DFT results

At the r2SCAN meta-GGA level, Nb₇Fe₃B₈ (space group #191) shows a distance between nearest boron atoms of 1.82 Å, a Fe–B nearest-neighbor distance of 2.36 Å and a Nb–B nearest-neighbor distance of 2.40 Å.

At the r2SCAN meta-GGA level, RbSrH₂F (space group #123) shows a Sr–F nearest-neighbor distance of 2.36 Å, a Sr–H nearest-neighbor distance of 2.40 Å and a Rb–H nearest-neighbor distance of 3.36 Å.